Within TM, IrBO₃ [R-3c, no. 167] is found to have an average electron effective mass of 2.18 m₀.